Computed values

DFT-r2SCAN gives monoclinic Nd2O2(O2) in C2/m (at a temperature of 600 K) a lattice thermal conductivity of 5.3 W/mK, a lattice thermal conductivity without isotope scattering of 5.4 W/mK, a κph with boundary scattering for 100 nm grains of 4.0 W/mK, a thermal diffusivity due to phonons of 2.0 mm²/s, an isochoric heat capacity per unit volume of 2.68 MJ/(m³ K) and a heat-capacity-weighted relative anharmonic linewidth (% of phonon frequency) of 4.4.
DFT-r2SCAN gives orthorhombic ZnSeO3 in Pnma (at a temperature of 300 K) a phonon thermal conductivity along the a axis of 2.0 W/mK, a κL along b of 2.2 W/mK and a κL,c of 1.8 W/mK.
r²SCAN+rVV10 gives trigonal SbTe in P-3m1 (at a temperature of 300 K) (remark: metallic, and in good metals electrons carry most of the heat; the lattice part leaves out scattering by electrons, so may be too high) a phonon thermal conductivity along the a axis of 1.9 W/mK and a κL along b of 1.9 W/mK.
DFT-r2SCAN predicts that monoclinic Cd2Si2As3P in C2 (at a temperature of 300 K) has a lattice thermal conductivity of 8.4 W/mK, a lattice thermal conductivity without isotope scattering of 8.6 W/mK, a κph with boundary scattering for 100 nm grains of 2.9 W/mK, a thermal diffusivity due to phonons of 5.3 mm²/s, an isochoric heat capacity per unit volume of 1.60 MJ/(m³ K) and a heat-capacity-weighted relative anharmonic linewidth (% of phonon frequency) of 0.97.
DFT-r2SCAN predicts that tetragonal CaSiP2 in P4_12_12 (at a temperature of 300 K) has a phonon thermal conductivity along the a axis of 2.0 W/mK, a κL along b of 2.0 W/mK and a κL,c of 1.9 W/mK.
r²SCAN+rVV10 predicts that rhombohedral CdAl4Sb4S in R3m (at a temperature of 300 K) has a phonon thermal conductivity along the a axis of 15 W/mK, a κL along b of 15 W/mK and a κL,c of 8.1 W/mK.
DFT-r2SCAN predicts that Cu4In3AlSe8 in P1 (at 300 K) has a lattice thermal conductivity of 5.2 W/mK, a lattice thermal conductivity without isotope scattering of 5.2 W/mK, a κph with boundary scattering for 100 nm grains of 1.9 W/mK, a thermal diffusivity due to phonons of 3.1 mm²/s, an isochoric heat capacity per unit volume of 1.65 MJ/(m³ K) and a heat-capacity-weighted relative anharmonic linewidth (% of phonon frequency) of 3.0.
r²SCAN+U gives tetragonal HfTaVO6 in P4_2nm (at a temperature of 300 K) a lattice thermal conductivity of 8.9 W/mK, a lattice thermal conductivity without isotope scattering of 9.0 W/mK, a κph with boundary scattering for 100 nm grains of 5.6 W/mK, a thermal diffusivity due to phonons of 3.3 mm²/s, an isochoric heat capacity per unit volume of 2.72 MJ/(m³ K) and a heat-capacity-weighted relative anharmonic linewidth (% of phonon frequency) of 2.0.
r²SCAN+U+rVV10 gives orthorhombic Al2TiBr8 in Pnnm (at a temperature of 300 K) a phonon thermal conductivity along the a axis of 1.2 W/mK, a κL along b of 0.48 W/mK and a κL,c of 0.25 W/mK.
r²SCAN+rVV10 predicts that monoclinic Cu2CdGeTe2Se2 in C2 (at a temperature of 300 K) has a lattice thermal conductivity of 3.7 W/mK, a lattice thermal conductivity without isotope scattering of 3.8 W/mK, a κph with boundary scattering for 100 nm grains of 1.9 W/mK, a thermal diffusivity due to phonons of 2.4 mm²/s, an isochoric heat capacity per unit volume of 1.57 MJ/(m³ K) and a heat-capacity-weighted relative anharmonic linewidth (% of phonon frequency) of 2.4.
r²SCAN+U gives FeTiSbO6 in P42nm (at 600 K) a phonon thermal conductivity along the a axis of 6.5 W/mK, a κL along b of 6.5 W/mK and a κL,c of 7.2 W/mK.
DFT-r2SCAN gives Ba3GeO5 in P4/ncc (at 300 K) a lattice thermal conductivity of 1.3 W/mK, a lattice thermal conductivity without isotope scattering of 1.3 W/mK, a κph with boundary scattering for 100 nm grains of 1.2 W/mK, a thermal diffusivity due to phonons of 0.66 mm²/s, an isochoric heat capacity per unit volume of 2.01 MJ/(m³ K) and a heat-capacity-weighted relative anharmonic linewidth (% of phonon frequency) of 4.8.
r²SCAN+U+rVV10 gives rhombohedral Mn3PtO8 in R-3m (at a temperature of 600 K) a phonon thermal conductivity along the a axis of 36 W/mK, a κL along b of 36 W/mK and a κL,c of 2.3 W/mK.
DFT-r2SCAN gives orthorhombic La4N2S3 in Pnnm (at a temperature of 600 K) a phonon thermal conductivity along the a axis of 1.1 W/mK, a κL along b of 1.2 W/mK and a κL,c of 3.0 W/mK.
r²SCAN+U gives monoclinic La2CoCrO6 in P2_1/c (at a temperature of 300 K) a lattice thermal conductivity of 5.4 W/mK, a lattice thermal conductivity without isotope scattering of 5.4 W/mK, a κph with boundary scattering for 100 nm grains of 3.6 W/mK, a thermal diffusivity due to phonons of 1.9 mm²/s, an isochoric heat capacity per unit volume of 2.85 MJ/(m³ K) and a heat-capacity-weighted relative anharmonic linewidth (% of phonon frequency) of 2.1.
DFT-r2SCAN gives tetragonal Sr2TcO4 in I4/mmm (at a temperature of 300 K) a phonon thermal conductivity along the a axis of 6.2 W/mK, a κL along b of 6.2 W/mK and a κL,c of 5.2 W/mK.
r²SCAN+U predicts that monoclinic NiScF5 in C2/c (at a temperature of 300 K) has a lattice thermal conductivity of 3.8 W/mK, a lattice thermal conductivity without isotope scattering of 3.8 W/mK, a κph with boundary scattering for 100 nm grains of 3.4 W/mK, a thermal diffusivity due to phonons of 1.4 mm²/s, an isochoric heat capacity per unit volume of 2.71 MJ/(m³ K) and a heat-capacity-weighted relative anharmonic linewidth (% of phonon frequency) of 4.6.
r²SCAN+U predicts that calcite-type FeBO3 in R-3c (at a temperature of 600 K) has a lattice thermal conductivity of 8.0 W/mK, a lattice thermal conductivity without isotope scattering of 8.2 W/mK, a κph with boundary scattering for 100 nm grains of 6.4 W/mK, a thermal diffusivity due to phonons of 2.1 mm²/s, an isochoric heat capacity per unit volume of 3.89 MJ/(m³ K) and a heat-capacity-weighted relative anharmonic linewidth (% of phonon frequency) of 2.3.
DFT-r2SCAN predicts that Ce3AlVS7 in P63 (at 300 K) has a phonon thermal conductivity along the a axis of 1.6 W/mK, a κL along b of 1.6 W/mK and a κL,c of 2.6 W/mK.
DFT-r2SCAN gives trigonal BaBPO5 in P3_221 (at a temperature of 300 K) a lattice thermal conductivity of 2.6 W/mK, a lattice thermal conductivity without isotope scattering of 2.7 W/mK, a κph with boundary scattering for 100 nm grains of 2.1 W/mK, a thermal diffusivity due to phonons of 1.3 mm²/s, an isochoric heat capacity per unit volume of 1.99 MJ/(m³ K) and a heat-capacity-weighted relative anharmonic linewidth (% of phonon frequency) of 2.2.
DFT-r2SCAN predicts that MnZrSe3 in C2/m (at 300 K) has a lattice thermal conductivity of 1.2 W/mK, a lattice thermal conductivity without isotope scattering of 1.2 W/mK, a κph with boundary scattering for 100 nm grains of 0.92 W/mK, a thermal diffusivity due to phonons of 0.74 mm²/s, an isochoric heat capacity per unit volume of 1.63 MJ/(m³ K) and a heat-capacity-weighted relative anharmonic linewidth (% of phonon frequency) of 6.2.
DFT-r2SCAN gives Sr3P6O6N8 in P-3 (at 600 K) a phonon thermal conductivity along the a axis of 2.4 W/mK, a κL along b of 2.4 W/mK and a κL,c of 1.3 W/mK.
r²SCAN+rVV10 predicts that rhombohedral Ba3MnUS6 in R-3c (at a temperature of 600 K) has a phonon thermal conductivity along the a axis of 0.95 W/mK, a κL along b of 0.95 W/mK and a κL,c of 1.3 W/mK.
DFT-r2SCAN gives tetragonal MgHfNi2Bi2 in I-42d (at a temperature of 300 K) a phonon thermal conductivity along the a axis of 7.6 W/mK, a κL along b of 7.6 W/mK and a κL,c of 6.7 W/mK.
DFT-r2SCAN gives trigonal SrGeIrO6 in P-31c (at a temperature of 300 K) a phonon thermal conductivity along the a axis of 8.4 W/mK, a κL along b of 8.4 W/mK and a κL,c of 3.9 W/mK.
DFT-r2SCAN gives tetragonal Li2BaSiS4 in I-42m (at a temperature of 600 K) a phonon thermal conductivity along the a axis of 1.6 W/mK, a κL along b of 1.6 W/mK and a κL,c of 1.5 W/mK.
r²SCAN+rVV10 predicts that Ba2InTiS5 in Cmc21 (at 300 K) has a lattice thermal conductivity of 1.6 W/mK, a lattice thermal conductivity without isotope scattering of 1.6 W/mK, a κph with boundary scattering for 100 nm grains of 1.2 W/mK, a thermal diffusivity due to phonons of 1.0 mm²/s, an isochoric heat capacity per unit volume of 1.54 MJ/(m³ K) and a heat-capacity-weighted relative anharmonic linewidth (% of phonon frequency) of 2.8.
DFT-r2SCAN gives tetragonal Cu2BeSiSe4 in I-42m (at a temperature of 600 K) a lattice thermal conductivity of 3.6 W/mK, a lattice thermal conductivity without isotope scattering of 3.6 W/mK, a κph with boundary scattering for 100 nm grains of 2.3 W/mK, a thermal diffusivity due to phonons of 1.8 mm²/s, an isochoric heat capacity per unit volume of 2.04 MJ/(m³ K) and a heat-capacity-weighted relative anharmonic linewidth (% of phonon frequency) of 3.7.
r²SCAN+rVV10 gives WMo3Se2S6 in P-6m2 (at 300 K) a phonon thermal conductivity along the a axis of 100 W/mK, a κL along b of 100 W/mK and a κL,c of 1.4 W/mK.
r²SCAN+rVV10 predicts that VOF3 in P21/c (at 300 K) has a lattice thermal conductivity of 2.3 W/mK, a lattice thermal conductivity without isotope scattering of 2.3 W/mK, a κph with boundary scattering for 100 nm grains of 2.1 W/mK, a thermal diffusivity due to phonons of 0.87 mm²/s, an isochoric heat capacity per unit volume of 2.66 MJ/(m³ K) and a heat-capacity-weighted relative anharmonic linewidth (% of phonon frequency) of 3.2.
DFT-r2SCAN predicts that hexagonal NaBeSb in P6_3/mmc (at a temperature of 300 K) has a phonon thermal conductivity along the a axis of 9.5 W/mK, a κL along b of 9.5 W/mK and a κL,c of 1.4 W/mK.
DFT-r2SCAN gives SrCa4S5 in C2/m (at 600 K) a lattice thermal conductivity of 4.3 W/mK, a lattice thermal conductivity without isotope scattering of 4.3 W/mK, a κph with boundary scattering for 100 nm grains of 3.2 W/mK, a thermal diffusivity due to phonons of 2.5 mm²/s, an isochoric heat capacity per unit volume of 1.69 MJ/(m³ K) and a heat-capacity-weighted relative anharmonic linewidth (% of phonon frequency) of 2.2.